DFT results

| compound | space group | system | theory | computed band gap [eV] |
|---|---|---|---|---|
| Ba3Sb2O8 | R-3m | - | DD-r²SCANH with spin-orbit coupling | 6.09 |
| Sc2SnO | P63/mmc | - | hybrid DFT (HSE06) | 0.00 |
| TlGe3SbTe5 | R3m | start: r²SCAN | GW (G0W0@r²SCAN) | 0.67 |
| SrGa2B2O7 | Cmcm | - | DFT (r2SCAN) | 4.85 |